DFT results

r2SCAN+rVV10 predicts that the (0001) surface of Ba7Ga3 (P63mc) has a surface energy of 0.43 J/m².
PBEsol gives Pt7OsRu8VSc15 (10-10) (No. 160) a surface energy of 2.15 J/m².
r²SCAN gives the (0001) surface of Al4GeSe2 (R-3m) a surface energy of 0.03 J/m².
r2SCAN+rVV10 gives the (01-18) surface of HgZnSeS (R3m) a surface energy of 0.47 J/m².
r²SCAN predicts that the (101) surface of AgCuZnSiSe4 (I-4) (remark: may be polar) has a surface energy of 0.42 J/m².
r2SCAN+rVV10 predicts that SiSF2 (031) (No. 38) has a surface energy of 0.13 J/m².
r2SCAN+rVV10 predicts that Cs2NH2 (11-2) (No. 5) has a surface energy of 0.13 J/m².
r²SCAN predicts that Ta16AuZn7O48 (110) (No. 12) has a surface energy of 1.02 J/m².
r²SCAN predicts that RuLa2CsTe2 (01-12) (No. 164) (remark: perhaps lowered by a distortion) has a surface energy of 0.02 J/m².
r2SCAN+rVV10 predicts that the (100) surface of Tl2CS3 (Cmcm) has a surface energy of 0.26 J/m².
r²SCAN gives TiSc2CO2 (10-10) (No. 194) a surface energy of 1.52 J/m².
r²SCAN predicts that NbCuBa2O6 (110) (No. 225) has a surface energy of 1.05 J/m².
r²SCAN gives a (331)-oriented surface of Ag2W2O7 (silver ditungstate) (No. 227) a surface energy of 0.93 J/m².
r2SCAN+rVV10 predicts that Zr5Cs4O12 (0001) (No. 164) has a surface energy of 0.34 J/m².
r²SCAN predicts that the (100) surface of Zr3WC4 (Cmmm) has a surface energy of 1.62 J/m².
PBEsol gives 413 MAX phase Ti4AlN3 (10-10) a surface energy of 2.01 J/m².